Simulation summary

According to r2SCAN with HSE06 band edges + a polaron self-interaction correction, cadmium at the hafnium position (Cd_Hf) in HfSiO₄ (No. 141) (remark: a charge may not be stable; the host's gap may be too narrow; the carriers probably lie mostly on the host's atoms) has a (1-/2-) CTL above the VBM of 1.49 eV and a (1-/2-) CTL below the CBM of 5.75 eV.
At the ωB97M-V//ωB97X-D3(BJ) level, the gas-phase dissociation Mg(NHMe)(NEtMe)⁻ → Mg(NHMe)⁻ + NEtMe (remark: not checked against measurements) shows a fragmentation energy at 0 K of 2.04 eV.
According to RPBE//r2SCAN+rVV10, the reaction AlCl3(NMe3)* + 3 H* (on O) → Al vacancy holding 3 H + AlCl3(NMe3)(g) at a top Al atom (originally bonded to 3 O) on bare alpha-Al₂O₃(0001) (1.37 nm² cell) (remark: not checked against measurements; a state may be metastable) has a desorption energy of the etching product of 0.52 eV.
According to rev-vdW-DF2, SiHF* → SiF* + H* on Si-terminated ZrSi₂(021) (c < a < b) (remark: the barrier may be too low, as DFT didn't follow the whole path) has a Si-H separation at the saddle point for the dissociating bond of 1.84 Å, a magnitude of the imaginary vibrational wavenumber at the saddle point, slab kept rigid of 229 cm⁻¹, a q_Bader(ads) at the TS of -0.53 e and a change in forward activation energy on including zero-point energy of -0.09 eV.
According to harmonic transition-state theory on RPBE//rev-vdW-DF2, the reaction SiH2I2* → SiHI2* + H* on Si-terminated PtSi(011) (axes b < a < c) precovered with 6.3 Cl per nm² (1.58 nm² cell) (remark: the surface itself rearranges; the reactant is unbound in this method, so this means little) has a log10 k_f(200 °C) in s⁻¹ of -15.6, a log10 k_f(300 °C) in s⁻¹ of -10.9 and a log10 k_f(400 °C) in s⁻¹ of -7.5.
At the r2SCAN+rVV10 level, the reaction MoCl5 → MoCl4* + Cl* (dissociative adsorption) on clean Cu(100) (1.01 nm² cell) (remark: the saddle may be that of another motion) shows a Bader charge of reacting Cu (TS) of 0.05 e, a Bader charge of reacting Mo (TS) of 1.42 e and a Bader charge of reacting Cl (TS) of -0.55 e.
According to RPBE, an individual cobalt adatom on a two-monolayer pseudomorphic ruthenium film on Pt(111) (remark: the same calculation in r2SCAN+rVV10 missed its lab check on metal adatoms; the added element's arrangement is assumed) has an adatom adsorption energy, E_ads = E(slab+atom) − E(slab) − E(atom) of -3.491 eV.
At the DFT-r2SCAN level, an O atom (bonded to 1 In and 2 Ga; 3.04 Å from the defect) at an O vacancy (charge +2; the missing O was bonded to 3 Ga; nearest metals Ga at 1.8 Å, Ga at 2.0 Å, Ga at 2.3 Å, Ga at 2.5 Å and Ga at 3.2 Å) in a-In-Ga-O (cation ratio In:Ga = 1:5) (remark: such values missed their lab check; a learned potential made the glass; includes a lasting rearrangement of the glass) shows a nuclear quadrupole coupling constant C_Q of ¹⁷O of 3.62 MHz and an asymmetry η_Q of the quadrupole coupling tensor of 0.06.
According to ωB97M-V/SMD//B3LYP-D4 with no outer waters and a literature proton hydration energy, the aqueous equilibrium [Ca(C₃H₃O₄)(H₂O)₆]⁺ + H₂O ⇌ [Ca(C₃H₂O₄)(H₂O)₇] + H⁺ (ligand, in any protonation state: malonate) (remark: this method missed its lab check; the method's mean absolute error on like measurements is 4.1 log units) has a negative base-10 logarithm of the acid dissociation constant at 25 °C of 6.1 and a standard Gibbs free energy change for the reaction at 25 °C of 34.8 kJ/mol.
According to HSE06 ΔSCF on r2SCAN+rVV10 geometries, a surface Ga atom (bonded to 3 O, and to C of the adsorbate; 0.1 Å above the adsorbate-free surface's top heavy atom) beside reacted AlMe2Cl (split into CH3AlCl (on Ga and O) and CH3 (on Ga)) on bare β-Ga2O3(010) (coverage 0.73 per nm²) (remark: its lab check passed, but had no case like this; the surface is metastable, as it has a lower form; its calibration, in a metal, may not carry over; other products may be lower) has a Ga 2p3/2 BE (vs. E_vac of the adsorbate-free surface, one-point calibration to experiment) of 1122.89 eV.
According to ωB97M-V//ωB97X-D3(BJ), the gas-phase abstraction Rh(EtCp)(chd) + F → Rh(cyclo[C(CHCH3)CHCHCHCH])(chd) + HF (chd: 1,3-cyclohexadiene) (remark: this method missed its lab check on transition metals' reaction enthalpies) has an enthalpy change of the reaction at 298 K of -186.9 kJ/mol, a reaction Gibbs free energy (T = 100 °C, p = 1 bar) of -199.8 kJ/mol, a reaction Gibbs free energy (T = 200 °C, p = 1 bar) of -203.2 kJ/mol, a reaction Gibbs free energy (T = 300 °C, p = 1 bar) of -206.7 kJ/mol and a reaction Gibbs free energy (T = 400 °C, p = 1 bar) of -210.1 kJ/mol.
At the DFT-r2SCAN level, Si on Ga's site with added H near the interface of Al2O3 on Al0.25Ga0.75N(0001) (3.4 Å into the Al0.25Ga0.75N from interface 1, the Ga face, (0001), of Al0.25Ga0.75N against Al2O3) (remark: one site in one model; not checked against measurements) shows a binding energy with respect to free atomic hydrogen for a Fermi level at the Al₀.₂₅Ga₀.₇₅N conduction-band edge (positive means favourable) of 1.31 eV.